Simulation summary

TiAlN₂ (I4₁/amd, #141), Zn(Al) defect, an ordered alloy by PBEsol on r2SCAN geometries (remark: not checked against measurements) → heat of solution of zinc (references: bulk Zn and bulk Al) 2.48 eV
gas-phase dissociation TaCl3(OtBu) → TaCl2(OtBu) + Cl by r2SCAN-D4//ωB97X-D3(BJ) (remark: not checked against measurements) → BDE at 0 K 4.43 eV
protonolysis reaction SiH₂Cl₂(g) + HCOOH(g) → SiHCl₂OCHO(g) + H₂(g) by CCSD(T)//ωB97X-D3(BJ) (remark: the same calculation in ωB97M-V missed its lab check on activation energies) → 298 K activation enthalpy for the singlet channel measured from the separated-reactant asymptote 95.8 kJ/mol
CH₄ on chlorinated rutile TiO₂(110) (2.6 terminal Cl and 2.6 bridging Cl per nm²), coverage 0.87 per nm², intact by r2SCAN+rVV10 → shortest interfacial H-Ti bond, adsorbate H to substrate Ti 2.51 angstrom, maximum adsorption-induced C–H bond length change 0.008 angstrom
monoclinic ZrO₂, Hg(Zr) defect, charge -2, atom: Zr with 7 O at 1.96 to 2.33 Å, 3.9 Å from the defect by r2SCAN ΔSCF (remark: such values missed their lab check, which had only other elements) → E_B(Zr 3d) − E_B(Zr 3d, perfect crystal) -0.55 eV, Zr 3d initial-state CLS vs. defect-free bulk -0.53 eV, core-hole screening component of the zirconium 3d XPS chemical shift vs. the defect-free crystal -0.02 eV
Ruddlesden–Popper (RP) compound Ba₂HfO₄, stress-free, space group I4/mmm, the ideal Ruddlesden-Popper cell's axes a ≤ b by GGA-PBEsol (remark: the same calculation in r2SCAN+rVV10 missed its lab check) → polar soft-mode frequency ω_SM along a 94 1/cm, wavenumber of the soft transverse optical phonon polarised along b 94 1/cm, c-axis soft-mode frequency 138 1/cm, soft-mode fraction of the ionic dielectric constant along a 0.62, b-axis soft-mode contribution normalized to the b-axis ionic dielectric constant 0.62, relative weight of the soft mode in the phonon part of the permittivity (E ∥ c) 0.36
BSG (Si₃₀B₈O₇₂, B:Si = 4:15), reaction B-O + HF → B-F + H-O of one molecule with one B-O bond, at one 1.37 Å bond picked for a low transition state, with the attacked B bonded to 3 O, and the leaving O to 1 B and 1 Si at an angle of 124° to the bond by PBE0-D3(BJ) on r2SCAN+rVV10 geometries (remark: the glass is a bond-switching model) → calculated band gap at Γ of the host cell before the molecule is added 8.24 eV, calculated band gap E_g of the simulation cell (Γ point, pre-reactive complex) 8.21 eV, calculated E_g (Γ point, TS) 8.27 eV, calculated zone-centre energy gap of the cell at the product geometry 8.31 eV
monoclinic P21/c ZrO₂ with 9.38% cation-site Pb doping and 4.69% of O sites vacant for charge compensation, stress-free, one quasi-random Zr29Pb3O61 cell by r2SCAN meta-GGA → ⟨ε^S⟩, static relative permittivity 22.2, lowest principal clamped static permittivity ε^S 18.9, intermediate principal clamped static permittivity ε^S 23.8, largest principal low-frequency dielectric constant, clamped (fixed strain) 24.0
amorphous oxide of Ga and Zn in the atomic ratio 1:1, O atom (bonded to 1 Ga and 2 Zn at 1.86 to 1.93 Å), defect-free, quenched sample 2 by r2SCAN meta-GGA (remark: such values missed their lab check; a learned potential made the glass) → ¹⁷O NMR quadrupolar coupling parameter C_Q 4.68 MHz, quadrupole asymmetry parameter η 0.61
HCl adsorbed on β-Si3N4(10-10) with 4.5 NH2 and 4.5 NH per nm², coverage 0.76 per nm², reacted: split into Cl (unbound) and H (on N), 1 Cl-H bond opened by RPBE-D3//r2SCAN+rVV10 (remark: not checked against measurements; other products may be lower) → reactive chemisorption energy, gas-phase reference (negative = exothermic) -1.41 eV
wurtzite AlN doped with 33.3% La on the cation sites, stress-free, one quasi-random Al32La16N48 cell, single domain by DFT-LDA (remark: not checked against measurements) → piezoelectric constant e33 1.36 C/m2, piezoelectric constant e31 -0.89 C/m2, piezoelectric constant e15 -0.91 C/m2, e31,eff of a substrate-clamped thin film -1.50 C/m2
hydroxylated monoclinic HfO2(-111), with 2.3 terminal OH and 2.3 bridging OH per nm², C atom (bonded to 2 O, and to O and Hf of the surface) of intact adsorbed CO2, coverage 0.76 per nm² by PBEsol ΔSCF on r2SCAN+rVV10 geometries (remark: not checked against measurements; at best metastable, as a reacted form is lower; less sure, as electrons probably drifted into a level that the hole pulls down) → ΔBE(C 1s) vs. gas-phase CO₂ (reference C bonded to 2 O) -2.81 eV
Ru5 cluster adsorbed on monolayer MoSe₂, lowest form found, unreacted with the surface by rev-vdW-DF2 (remark: the same calculation in r2SCAN+rVV10 missed its lab check; rests on an intact structure that is metastable against reacting with the surface) → reaction energy for dissociation into adsorbed fragments of 3 and 2 atoms 3.75 eV
wurtzite Al₀.₆₇Sc₀.₃₃N(0001) film sandwiched between Rh-terminated RhAl(001) electrodes under short-circuit conditions, 8 cation planes thick, ordered alloy with zigzag chains of the rarer cation, CsCl-type RhAl strained to fit the film, abrupt single-domain model by PBEsol with a finer k-mesh on r2SCAN+rVV10 geometries (remark: the same calculation in r2SCAN+rVV10 missed its lab check; the electrode is strained by up to 5.3%; includes any change in the interface's bonding) → change in electron Schottky barrier height on polarization reversal (P away from minus toward the electrode) 0.84 eV
reaction Ni(CH2CHCH2)Cp(g) + 2 SiH4(g) → NiSi2(s) + 4 C2H2(g) + 5 H2(g) by RPBE//rev-vdW-DF2 (remark: this method missed its lab check, putting depositions too far uphill) → E_elec(products) − E_elec(reactants) 6.56 eV, ΔG at 200 °C with each gas at 1 bar 2.03 eV, ΔG at 300 °C with each gas at 1 bar 1.21 eV, ΔG at 400 °C with each gas at 1 bar 0.38 eV
the gas-phase dissociation MeCHO → CH3CO + H, parent molecule: acetaldehyde by CCSD(T)//ωB97X-D3(BJ) (remark: not checked against measurements) → BDE at 0 K 3.78 eV